Crystal & Space group & System & Method & Remark & Result \\
\hline
HfZrO$_{4}$ (HZO) & Cmmm, #65 & Zr-site Co ($\mathrm{Co_{Zr}}$), at the chemical-potential limit giving the lowest formation energy, Δμ(Co) = -1.77 eV, Δμ(Zr) = -9.04 eV (elemental references) & r2SCAN with HSE06 band edges & the host itself is unstable; the chemical potentials are unsure; not checked against measurements & energy of formation for net charge +2 with the electron chemical potential at the VBM 1.04 eV; energy of formation for net charge +1 with the electron chemical potential at the VBM 1.74 eV; energy of formation for net charge 0 with the electron chemical potential at the VBM 2.46 eV; energy of formation for net charge -1 with the electron chemical potential at the VBM 3.83 eV; energy of formation for net charge -2 with the electron chemical potential at the VBM 5.90 eV; energy of formation for net charge -3 with the electron chemical potential at the VBM 10.78 eV \\
Σ5 (001) twist grain boundary in fcc Cu & - & - & DFT (PBEsol) & not checked against measurements & W$_{sep}$ 2.80 J m-2 \\
reaction Cu(P(CH3)3)(acac)* → Cu(P(CH3)3)* + acac* on Al-terminated θ-CuAl2(001) & - & acac: acetylacetonate & r2SCAN+rVV10//rev-vdW-DF2 & the same calculation in rev-vdW-DF2 missed its lab check; the barrier may be too low, as DFT didn't follow the whole path & E$_{TS}$ − E(gas-phase reactant) -3.79 eV \\
reaction MoO2(acac)2(g) + 2 Si2H6(g) → Mo(s) + 2 CH3CCC(CH3)O(g) + 4 SiO(g) + 7 H2(g) & - & acac: acetylacetonate & ωB97M(2) with measured sublimation enthalpies & the same calculation in ωB97M-V missed its lab check & ΔH$_{rxn}$(298 K) 8.24 eV \\
amorphous Al$_{2}$O$_{3}$ surface at a coverage of 7.2 F atoms per nm² & - & O atom (bonded to O and Al of the surface) of adsorbed atomic O, surface coverage 0.90 nm⁻² & r2SCAN+rVV10 & one small patch, and a learned potential made the glass; the surface is metastable, as it has a lower form; a bond of the surface opens & d(O_ads–O_surf) 1.48 angstrom; r(O_ads–Al_surf) 1.83 angstrom; height above the topmost non-hydrogen atom of the adsorbate-free surface -2.0 angstrom \\
amorphous InGaO_x (In/Ga = 3/1) & - & O atom (of a hydroxyl; neighbours Ga at 1.91 Å (which has 5 O), Ga at 1.95 Å (5 O); H at 0.978 Å; 0.98 Å from the defect) at interstitial H (charge +1; as a hydroxyl; nearest metals Ga at 2.4 Å, In at 2.5 Å, Ga at 2.5 Å, In at 2.6 Å and In at 3.3 Å) & HSE06 ΔSCF on r2SCAN geometries & a learned potential made the glass; without the cell's charged background, about 0.2 eV higher per unit of positive charge & ΔE$_{B}$(O 1s) with respect to the pristine-film O average 1.51 eV \\
bare W(110) & - & reaction [C5H4N]* + MoF6 → F* + [C5H4N]MoF5* at a full inhibitor layer of pyridine (bound by pyridine → C5H4N* + ½ H2; 4.7 per nm²), 1.48 nm² cell, gas at 10 Pa & transition-state theory on r2SCAN+rVV10 & not checked against measurements; each molecule is taken to wait as the bound ion; no saddle was found; the adsorbed precursor is ionized, so this holds only at about one per cell; the product can fall back, so it assumes a further step that takes 1 s; the products lie above the transition state; with estimated vibrations & log10 of the site-normalised net rate (s⁻¹) at 250 °C, parallel reactions not considered -9.4; log10 of the site-normalised net rate (s⁻¹) at 400 °C, parallel reactions not considered -7.6; log10 of the site-normalised net rate (s⁻¹) at 550 °C, parallel reactions not considered -6.5 \\
low-cristobalite SiO$_{2}$(101) carrying 4.9 single silanol (≡Si–OH) sites per nm² & - & etch step (*O)3SiF + HF(g) + MeOH(g) → (*O)2SiF2 + *OH + CH3OH(g) (HF breaking the Si-O back bond, with MeOH as the proton's relay), supercell cross-section 1.63 nm² & r2SCAN+rVV10 & this method missed its lab check on barriers & E$_{act}$ (adsorbed reactants → TS) 1.44 eV; transition-state energy relative to the separated reactants -0.05 eV; backward activation energy E$_{a}$,b (adsorbed products as reference) 0.49 eV \\
gas-phase ion-pair formation e⁻ + AlH(nPr) → Al(nPr)⁺ + H⁻ + e⁻ & - & - & CCSD(T)//ωB97X-D3(BJ) & not checked against measurements & thermochemical threshold at 0 K 8.70 eV \\
defect complex of an oxygen vacancy and an added hydrogen atom near the a-SiO$_{2}$/a-InGaZnO$_{4}$ heterointerface (model 2) & - & 1.8 Å from interface 2 on the amorphous SiO$_{2}$ side & DFT (r2SCAN) & one site in one model; includes a wider rearrangement of the stack; not checked against measurements & E$_{b}$(H) at constant q = +1 (vs. free H atom, E$_{b}$ > 0 means bound) 4.06 eV; detachment energy of hydrogen as a free atom when the Fermi level lies at the conduction band edge of amorphous InGaZnO$_{4}$ 3.12 eV \\
Pd$_{2}$Si (palladium silicide) & P$\bar{6}$2m, #189 & chemical (antisite) disorder, chemical long-range order 0.50 on a scale from 0 for random to 1 for ordered & DFT (PBEsol) & the lattice partly rebuilt itself on relaxing; a cell changed shape, which a film might not allow & shortest Si–Si distance 2.34 angstrom; d$_{min}$(Si–Pd) 2.26 angstrom; shortest Pd–Pd distance 2.57 angstrom \\
OH-terminated m-HfO$_{2}$($\bar{1}$11) (terminal OH: 2.3 nm⁻², bridging OH: 2.3 nm⁻²) & - & surface Hf atom (bonded to 6 O, and to O of the adsorbate; 1.8 Å below the adsorbate-free surface's top heavy atom) beside intact adsorbed EtCOOH, surface coverage 0.76 nm⁻² & HSE06 ΔSCF on r2SCAN+rVV10 geometries & its lab check passed, but had no case like this; at best metastable, as a reacted form is lower; less sure for a transition metal in a compound & XPS chemical shift of Hf 4f7/2 from the substrate component 0.22 eV \\
gas-phase reaction CH3C(O)CHO → CH3CO + HCO & - & - & rev-vdW-DF2//PBE0-D3(BJ) & not checked against measurements & ΔH_298K of reaction 286.5 kJ mol⁻¹ \\
amorphous mixed oxide of indium, gallium and zinc in the atomic proportions 2:1:2 & - & O atom (bonded to 2 Ga and 1 Zn; 3.80 Å from the defect) at interstitial H (charge -1; as a hydroxyl; nearest metals Zn at 2.3 Å, Ga at 2.5 Å, Ga at 2.5 Å, Zn at 2.6 Å and Zn at 2.8 Å) & HSE06 on r2SCAN geometries & such values missed their lab check; a learned potential made the glass; metals trap two of the electrons, and in HSE06 such forms are almost never as stable as charge +1 & NQCC C_Q for ¹⁷O 5.46 MHz \\
bond-breaking step that turns adsorbed CH$_{3}$N(CH$_{2}$)CH$_{3}$ into adsorbed CH$_{3}$N(CH)CH$_{3}$ plus hydrogen adatom on Al/Ni-terminated NiAl(110) & - & - & optB88-vdW//rev-vdW-DF2 & the same calculation in rev-vdW-DF2 missed its lab check & forward barrier E$_{a}$,fwd, referenced to the adsorbed reactant 0.74 eV \\
HCHO on the Si-terminated IrSi(011) surface (axes b < a < c) & - & - & r2SCAN+rVV10//rev-vdW-DF2 & the same calculation in rev-vdW-DF2 missed its lab check & adsorption energy E$_{ads}$ (negative = bound) -2.17 eV; formation energy w.r.t. CH$_{4}$(g) + H$_{2}$O(g) + H$_{2}$(g) 0.44 eV \\
gaseous (tert-butyl)tris(dimethylamido)tin (Sn(tBu)(NMe2)3) & - & Sn atom (bonded to 3 N and C), single molecule in vacuum & RPBE ΔSCF on r2SCAN+rVV10 geometries & - & core-level Sn 3d5/2 binding-energy shift (relative to Sn bonded to 4 C in gaseous SnMe4) -0.03 eV \\
wurtzite GaN(0001) film sandwiched between two W(110) electrodes under short-circuit boundary conditions & - & 8 cation planes thick, bcc W strained to fit the film, single domain & r2SCAN+rVV10 & not checked against measurements; an interface reacted; a band edge is near the Fermi level in r2SCAN+rVV10, so carriers may spill into the film & out-of-plane E-field in the film (negative if depolarizing) 5.9 MV/cm \\
O_i in a-Ga-Zn-O (Ga:Zn = 1:2) & - & peroxo site, q = 0 geometry: d(O–Ga) = 1.95 Å, d(O–Zn) = 2.07 and 2.25 Å, d(O′–Zn) = 2.07 and 2.09 Å & HISS & a learned potential made the glass; not checked against measurements, and a related check on crystals missed; one site in one model & (0/−2) charge transition level below the CBM 2.01 eV; (0/−2) charge transition level above the VBM 1.66 eV \\
WSe$_{2}$ (4 ML, layer sequence AbA BcB AbA BcB) & - & registry given bottom first, anions in caps, symmetric dual-gate FET doping, electronic T = 300 K, frozen ions & r2SCAN+rVV10 & not checked against measurements; rough if the carriers fill a light pocket & Fermi energy minus valence-band-edge energy at a sheet hole density of 3×10¹³ cm⁻² -66 meV; Fermi energy minus valence-band-edge energy at a sheet hole density of 1×10¹³ cm⁻² -14 meV; Fermi energy minus valence-band-edge energy at a sheet hole density of 0.3×10¹³ cm⁻² 26 meV; Fermi level (CBM set to zero) when doped with 0.3×10¹³ electrons per square centimetre -66 meV; Fermi level (CBM set to zero) when doped with 1×10¹³ electrons per square centimetre -33 meV; Fermi level (CBM set to zero) when doped with 3×10¹³ electrons per square centimetre -1 meV \\
vapor-phase elimination of atomic S from WSCl to give WCl & - & - & ωB97M-V//ωB97X-D3(BJ) & not checked against measurements & bond cleavage energy at 0 K 5.46 eV \\
gaseous In(EtCp)Me & - & name: (ethylcyclopentadienyl)(methyl)indium & r2SCAN-D4//ωB97X-D3(BJ) & not checked against measurements & vertical IP 6.34 eV; adiabatic ionisation potential (AIP) 5.83 eV; vertical electron affinity 0.97 eV; adiabatic electron affinity EA_ad (anion undergoes rearrangement) 1.68 eV; vertical detachment energy of the rearranged anion 2.28 eV \\
NO* dissociation to N* and O* on the Rh(111) surface & - & - & harmonic transition-state theory on r2SCAN+rVV10//rev-vdW-DF2 & the same calculation in rev-vdW-DF2 missed its lab check on barriers; the slab's lower magnetic state isn't used & log10 k$_{f}$(200 °C) in s⁻¹ -3.0; log10 k$_{f}$(300 °C) in s⁻¹ -0.2; log10 k$_{f}$(400 °C) in s⁻¹ 1.7; log10 k$_{b}$ (s⁻¹ per site, unit coverages) at 300 °C -10.3 \\
isolated neutral Fe–Ir atom pair & - & in the lowest electronic state located & scalar-relativistic r2SCAN & - & energy of the HOMO with the atoms 1.3 Å apart -3.83 eV; energy of the HOMO with the atoms 1.4 Å apart -3.92 eV; energy of the HOMO with the atoms 1.5 Å apart -4.49 eV; energy of the HOMO with the atoms 1.6 Å apart -4.55 eV; energy of the HOMO with the atoms 1.8 Å apart -4.72 eV; energy of the HOMO with the atoms 2 Å apart -4.29 eV \\